{"compound": "the gas-phase ligand exchange GeH3Cl + SiH4 → GeH4 + SiH3Cl", "method": "transition-state theory with Eckart tunneling on CCSD(T)//ωB97X-D3(BJ)", "remark": "not checked against measurements; its basis overbinds saddles with such heavy atoms, so the barrier is probably too low", "log₁₀[k∞(100 °C)/(cm³ molec⁻¹ s⁻¹)]": -39.4, "log₁₀[k∞(200 °C)/(cm³ molec⁻¹ s⁻¹)]": -33.6, "log₁₀[k∞(300 °C)/(cm³ molec⁻¹ s⁻¹)]": -29.8, "log₁₀[k∞(400 °C)/(cm³ molec⁻¹ s⁻¹)]": -27.1}
{"compound": "gas-phase ligand exchange between TiH3F and SiH4 to form TiH4 and SiH3F", "method": "transition-state theory with Eckart tunneling on ωB97M-V//ωB97X-D3(BJ)", "remark": "not checked against measurements", "log₁₀[k∞(100 °C)/(cm³ molec⁻¹ s⁻¹)]": -26.4, "log₁₀[k∞(200 °C)/(cm³ molec⁻¹ s⁻¹)]": -23.3, "log₁₀[k∞(300 °C)/(cm³ molec⁻¹ s⁻¹)]": -21.3, "log₁₀[k∞(400 °C)/(cm³ molec⁻¹ s⁻¹)]": -19.8}
{"compound": "gas-phase formation of W(OOH)Cl4 and HCl from WCl5 and H2O2 by protonolysis", "method": "transition-state theory with Eckart tunneling on PW6B95-D3(BJ)//ωB97X-D3(BJ)", "remark": "the same calculation in ωB97M-V missed its lab check on rates; strong spin-orbit coupling is left out", "log₁₀[k∞(100 °C)/(cm³ molec⁻¹ s⁻¹)]": -16.3, "log₁₀[k∞(200 °C)/(cm³ molec⁻¹ s⁻¹)]": -15.9, "log₁₀[k∞(300 °C)/(cm³ molec⁻¹ s⁻¹)]": -15.5, "log₁₀[k∞(400 °C)/(cm³ molec⁻¹ s⁻¹)]": -15.2}
{"compound": "gas-phase formation of TaF2I3 and HI from TaFI4 and HF by protonolysis", "method": "transition-state theory with Eckart tunneling on CCSD(T)//ωB97X-D3(BJ)", "remark": "the same calculation in ωB97M-V missed its lab check on rates; its basis overbinds saddles with such heavy atoms, so the barrier is probably too low", "log₁₀[k∞(100 °C)/(cm³ molec⁻¹ s⁻¹)]": -14.3, "log₁₀[k∞(200 °C)/(cm³ molec⁻¹ s⁻¹)]": -14.0, "log₁₀[k∞(300 °C)/(cm³ molec⁻¹ s⁻¹)]": -13.8, "log₁₀[k∞(400 °C)/(cm³ molec⁻¹ s⁻¹)]": -13.6}
{"compound": "the gas-phase ligand exchange InF3 + SiH(CH3)3 → InHF2 + SiF(CH3)3", "method": "transition-state theory with Eckart tunneling on ωB97M-V//ωB97X-D3(BJ)", "remark": "not checked against measurements; overstated, as the saddle lies below the reactants", "log₁₀[k∞(100 °C)/(cm³ molec⁻¹ s⁻¹)]": -10.7, "log₁₀[k∞(200 °C)/(cm³ molec⁻¹ s⁻¹)]": -11.5, "log₁₀[k∞(300 °C)/(cm³ molec⁻¹ s⁻¹)]": -12.0, "log₁₀[k∞(400 °C)/(cm³ molec⁻¹ s⁻¹)]": -12.3}
{"compound": "the gas-phase ligand exchange AlH(CH3)Cl + SiH4 → AlH2Cl + SiH3CH3", "method": "transition-state theory with Eckart tunneling on CCSD(T)//ωB97X-D3(BJ)", "remark": "not checked against measurements", "log₁₀[k∞(100 °C)/(cm³ molec⁻¹ s⁻¹)]": -29.3, "log₁₀[k∞(200 °C)/(cm³ molec⁻¹ s⁻¹)]": -26.0, "log₁₀[k∞(300 °C)/(cm³ molec⁻¹ s⁻¹)]": -23.9, "log₁₀[k∞(400 °C)/(cm³ molec⁻¹ s⁻¹)]": -22.3}
{"compound": "gas-phase ligand exchange between CoCl2 and SiH(CH3)3 to form CoHCl and SiCl(CH3)3", "method": "transition-state theory with Eckart tunneling on ωB97M-V//ωB97X-D3(BJ)", "remark": "not checked against measurements", "log₁₀[k∞(100 °C)/(cm³ molec⁻¹ s⁻¹)]": -20.5, "log₁₀[k∞(200 °C)/(cm³ molec⁻¹ s⁻¹)]": -19.0, "log₁₀[k∞(300 °C)/(cm³ molec⁻¹ s⁻¹)]": -18.1, "log₁₀[k∞(400 °C)/(cm³ molec⁻¹ s⁻¹)]": -17.4}
{"compound": "gas-phase oxidative addition Ru(CH3)Cp(CO) + CH4 → RuH(CH3)2Cp(CO)", "method": "transition-state theory with Eckart tunneling on PW6B95-D3(BJ)//ωB97X-D3(BJ)", "remark": "the same calculation in ωB97M-V missed its lab check on rates; one step's saddle wasn't found in DFT; may be far slower at low pressure", "log₁₀[k∞(100 °C)/(cm³ molec⁻¹ s⁻¹)]": -17.5, "log₁₀[k∞(200 °C)/(cm³ molec⁻¹ s⁻¹)]": -16.7, "log₁₀[k∞(300 °C)/(cm³ molec⁻¹ s⁻¹)]": -16.2, "log₁₀[k∞(400 °C)/(cm³ molec⁻¹ s⁻¹)]": -15.8}
{"compound": "gas-phase ligand exchange between Al(CH3)2Cl and BBr3 to form Al(CH3)BrCl and BBr2CH3", "method": "transition-state theory with Eckart tunneling on CCSD(T)//ωB97X-D3(BJ)", "remark": "not checked against measurements; its basis overbinds saddles with such heavy atoms, so the barrier is probably too low", "log₁₀[k∞(100 °C)/(cm³ molec⁻¹ s⁻¹)]": -17.7, "log₁₀[k∞(200 °C)/(cm³ molec⁻¹ s⁻¹)]": -17.2, "log₁₀[k∞(300 °C)/(cm³ molec⁻¹ s⁻¹)]": -16.8, "log₁₀[k∞(400 °C)/(cm³ molec⁻¹ s⁻¹)]": -16.5}
{"compound": "the gas-phase protolysis Al(CH3CH(CH3)O)(CH3)2 + CH3SH → Al(CH3S)(CH3)2 + CH3CH(CH3)OH", "method": "transition-state theory with Eckart tunneling on ωB97M-V//ωB97X-D3(BJ)", "remark": "this method missed its lab check on rates; overstated, as the saddle lies below the reactants", "log₁₀[k∞(100 °C)/(cm³ molec⁻¹ s⁻¹)]": -14.3, "log₁₀[k∞(200 °C)/(cm³ molec⁻¹ s⁻¹)]": -13.9, "log₁₀[k∞(300 °C)/(cm³ molec⁻¹ s⁻¹)]": -14.1, "log₁₀[k∞(400 °C)/(cm³ molec⁻¹ s⁻¹)]": -14.2}
{"compound": "gas-phase formation of GeH3Cl and HCl from GeH2Cl2 and H2 by protonolysis", "method": "transition-state theory with Eckart tunneling on ωB97M-V//ωB97X-D3(BJ)", "remark": "this method missed its lab check on rates", "log₁₀[k∞(100 °C)/(cm³ molec⁻¹ s⁻¹)]": -40.8, "log₁₀[k∞(200 °C)/(cm³ molec⁻¹ s⁻¹)]": -34.7, "log₁₀[k∞(300 °C)/(cm³ molec⁻¹ s⁻¹)]": -30.6, "log₁₀[k∞(400 °C)/(cm³ molec⁻¹ s⁻¹)]": -27.8}
{"compound": "the gas-phase protolysis Al(CH3)(NH2)2 + NH3 → Al(NH2)3 + CH4", "method": "transition-state theory with Eckart tunneling on PW6B95-D3(BJ)//ωB97X-D3(BJ)", "remark": "the same calculation in ωB97M-V missed its lab check on rates", "log₁₀[k∞(100 °C)/(cm³ molec⁻¹ s⁻¹)]": -20.1, "log₁₀[k∞(200 °C)/(cm³ molec⁻¹ s⁻¹)]": -18.7, "log₁₀[k∞(300 °C)/(cm³ molec⁻¹ s⁻¹)]": -17.7, "log₁₀[k∞(400 °C)/(cm³ molec⁻¹ s⁻¹)]": -17.0}
{"compound": "the gas-phase protolysis Hf(CH3O)2(NH2)2 + NH3 → Hf(CH3O)(NH2)3 + CH3OH", "method": "transition-state theory with Eckart tunneling on PW6B95-D3(BJ)//ωB97X-D3(BJ)", "remark": "the same calculation in ωB97M-V missed its lab check on rates", "log₁₀[k∞(100 °C)/(cm³ molec⁻¹ s⁻¹)]": -19.6, "log₁₀[k∞(200 °C)/(cm³ molec⁻¹ s⁻¹)]": -18.0, "log₁₀[k∞(300 °C)/(cm³ molec⁻¹ s⁻¹)]": -17.2, "log₁₀[k∞(400 °C)/(cm³ molec⁻¹ s⁻¹)]": -16.7}
{"compound": "gas-phase silylation reaction Nb(CH3)3Cl2 + Si2H6 → Nb(SiH3)(CH3)2Cl2 + SiH3CH3", "method": "transition-state theory with Eckart tunneling on PW6B95-D3(BJ)//ωB97X-D3(BJ)", "remark": "not checked against measurements", "log₁₀[k∞(100 °C)/(cm³ molec⁻¹ s⁻¹)]": -31.4, "log₁₀[k∞(200 °C)/(cm³ molec⁻¹ s⁻¹)]": -28.2, "log₁₀[k∞(300 °C)/(cm³ molec⁻¹ s⁻¹)]": -26.1, "log₁₀[k∞(400 °C)/(cm³ molec⁻¹ s⁻¹)]": -24.6}
{"compound": "gas-phase formation of SiH3SCH3 and HN(CH3)2 from SiH3N(CH3)2 and CH3SH by protonolysis", "method": "transition-state theory with Eckart tunneling on ωB97M-V//ωB97X-D3(BJ)", "remark": "this method missed its lab check on rates; part of the path wasn't followed, so the barrier may be higher", "log₁₀[k∞(100 °C)/(cm³ molec⁻¹ s⁻¹)]": -24.1, "log₁₀[k∞(200 °C)/(cm³ molec⁻¹ s⁻¹)]": -22.1, "log₁₀[k∞(300 °C)/(cm³ molec⁻¹ s⁻¹)]": -20.8, "log₁₀[k∞(400 °C)/(cm³ molec⁻¹ s⁻¹)]": -19.8}
{"compound": "Ta(CH3)3Cl2 + SiH3N(CH3)2 → Ta(N(CH3)2)(CH3)2Cl2 + SiH3CH3 (ligand exchange, gas phase)", "method": "transition-state theory with Eckart tunneling on PBE0-D3(BJ)//ωB97X-D3(BJ)", "remark": "not checked against measurements", "log₁₀[k∞(100 °C)/(cm³ molec⁻¹ s⁻¹)]": -29.2, "log₁₀[k∞(200 °C)/(cm³ molec⁻¹ s⁻¹)]": -26.7, "log₁₀[k∞(300 °C)/(cm³ molec⁻¹ s⁻¹)]": -25.0, "log₁₀[k∞(400 °C)/(cm³ molec⁻¹ s⁻¹)]": -23.8}
{"compound": "gas-phase oxidative addition Ir(C2H4)Cp + CH4 → IrH(C2H4)(CH3)Cp", "method": "transition-state theory with Eckart tunneling on r²SCAN-D4//ωB97X-D3(BJ)", "remark": "the same calculation in ωB97M-V missed its lab check on rates; overstated, as the saddle lies below the reactants; may be far slower at low pressure", "log₁₀[k∞(100 °C)/(cm³ molec⁻¹ s⁻¹)]": -9.6, "log₁₀[k∞(200 °C)/(cm³ molec⁻¹ s⁻¹)]": -10.2, "log₁₀[k∞(300 °C)/(cm³ molec⁻¹ s⁻¹)]": -10.6, "log₁₀[k∞(400 °C)/(cm³ molec⁻¹ s⁻¹)]": -10.9}
{"compound": "gas-phase silylation Ir(acac)(CO)2 + Si2Cl6 → Ir(SiCl3)(CO)2 + SiCl3OC(CH3)(CHC(CH3)(O))", "system": "acac: acetylacetonate", "method": "transition-state theory with Eckart tunneling on PBE0-D3(BJ)//ωB97X-D3(BJ)", "remark": "not checked against measurements; part of the path wasn't followed, so the barrier may be higher; the pair may be trapped as a complex", "log₁₀[k∞(100 °C)/(cm³ molec⁻¹ s⁻¹)]": -35.0, "log₁₀[k∞(200 °C)/(cm³ molec⁻¹ s⁻¹)]": -30.9, "log₁₀[k∞(300 °C)/(cm³ molec⁻¹ s⁻¹)]": -28.3, "log₁₀[k∞(400 °C)/(cm³ molec⁻¹ s⁻¹)]": -26.4}
{"compound": "gas-phase insertion NbH3Cp2 + SiCl2 → NbH2(SiHCl2)Cp2", "method": "transition-state theory with Eckart tunneling on ωB97M-V//ωB97X-D3(BJ)", "remark": "this method missed its lab check on rates; overstated, as the saddle lies below the reactants; may be far slower at low pressure", "log₁₀[k∞(100 °C)/(cm³ molec⁻¹ s⁻¹)]": -11.2, "log₁₀[k∞(200 °C)/(cm³ molec⁻¹ s⁻¹)]": -12.0, "log₁₀[k∞(300 °C)/(cm³ molec⁻¹ s⁻¹)]": -12.6, "log₁₀[k∞(400 °C)/(cm³ molec⁻¹ s⁻¹)]": -13.0}
{"compound": "the gas-phase protolysis BBr(OH)2 + H2O → B(OH)3 + HBr", "method": "transition-state theory with Eckart tunneling on ωB97M-V//ωB97X-D3(BJ)", "remark": "this method missed its lab check on rates", "log₁₀[k∞(100 °C)/(cm³ molec⁻¹ s⁻¹)]": -17.9, "log₁₀[k∞(200 °C)/(cm³ molec⁻¹ s⁻¹)]": -16.9, "log₁₀[k∞(300 °C)/(cm³ molec⁻¹ s⁻¹)]": -16.2, "log₁₀[k∞(400 °C)/(cm³ molec⁻¹ s⁻¹)]": -15.7}
{"compound": "gas-phase ligand exchange Rh(hfac)(CO)2 + SiH2Cl2 → RhCl(CO)2 + SiH2ClOC(CF3)(CHC(CF3)(O))", "system": "hfac: hexafluoroacetylacetonate", "method": "transition-state theory with Eckart tunneling on r²SCAN-D4//ωB97X-D3(BJ)", "remark": "not checked against measurements; a lower saddle may exist", "log₁₀[k∞(100 °C)/(cm³ molec⁻¹ s⁻¹)]": -28.8, "log₁₀[k∞(200 °C)/(cm³ molec⁻¹ s⁻¹)]": -26.0, "log₁₀[k∞(300 °C)/(cm³ molec⁻¹ s⁻¹)]": -24.1, "log₁₀[k∞(400 °C)/(cm³ molec⁻¹ s⁻¹)]": -22.8}
{"compound": "gas-phase ligand exchange between SiH2I2 and SiCl(CH3)3 to form SiH2ClI and SiI(CH3)3", "method": "transition-state theory with Eckart tunneling on CCSD(T)//ωB97X-D3(BJ)", "remark": "not checked against measurements; its basis overbinds saddles with such heavy atoms, so the barrier is probably too low", "log₁₀[k∞(100 °C)/(cm³ molec⁻¹ s⁻¹)]": -39.4, "log₁₀[k∞(200 °C)/(cm³ molec⁻¹ s⁻¹)]": -34.3, "log₁₀[k∞(300 °C)/(cm³ molec⁻¹ s⁻¹)]": -30.9, "log₁₀[k∞(400 °C)/(cm³ molec⁻¹ s⁻¹)]": -28.5}
{"compound": "gas-phase protolysis Ti(N(CH3)2)3Cp + CH3OH → Ti(N(CH3)2)2(CH3O)Cp + HN(CH3)2", "method": "transition-state theory with Eckart tunneling on PW6B95-D3(BJ)//ωB97X-D3(BJ)", "remark": "the same calculation in ωB97M-V missed its lab check on rates", "log₁₀[k∞(100 °C)/(cm³ molec⁻¹ s⁻¹)]": -18.9, "log₁₀[k∞(200 °C)/(cm³ molec⁻¹ s⁻¹)]": -18.3, "log₁₀[k∞(300 °C)/(cm³ molec⁻¹ s⁻¹)]": -17.8, "log₁₀[k∞(400 °C)/(cm³ molec⁻¹ s⁻¹)]": -17.5}
{"compound": "gas-phase formation of W(HCOO)(CH3)5 and CH4 from W(CH3)6 and HCOOH by protonolysis", "method": "transition-state theory with Eckart tunneling on PBE0-D3(BJ)//ωB97X-D3(BJ)", "remark": "the same calculation in ωB97M-V missed its lab check on rates", "log₁₀[k∞(100 °C)/(cm³ molec⁻¹ s⁻¹)]": -18.8, "log₁₀[k∞(200 °C)/(cm³ molec⁻¹ s⁻¹)]": -18.3, "log₁₀[k∞(300 °C)/(cm³ molec⁻¹ s⁻¹)]": -17.9, "log₁₀[k∞(400 °C)/(cm³ molec⁻¹ s⁻¹)]": -17.6}